{"compound": "intermetallic CaZn5", "space_group": "No. 191", "method": "r²SCAN+rVV10", "density ρ [g/cc]": 6.05, "energy relative to the most stable decomposition products [meV/atom]": -19, "cohesive energy Ec [eV atom⁻¹]": 2.03, "electronic DOS g(EF) [per eV per atom]": 0.30}
{"compound": "sodium mercury oxide Na2HgO2", "space_group": "No. 139", "system": "(110) surface", "method": "band alignment in G0W0 (on r²SCAN's bands)", "G0W0 ionization potential of the most stable surface [eV]": 6.17, "depth of the G0W0 quasiparticle conduction band edge below the vacuum level [eV]": 2.74}
{"compound": "Cd5TeS4", "space_group": "No. 8", "method": "HSE06 hybrid DFT", "V/N [A^3/atom]": 27.3}
{"compound": "barium cadmium oxide BaCdO2", "space_group": "No. 62", "method": "r²SCANh", "net magnetic moment μ [μB/atom]": 0.00}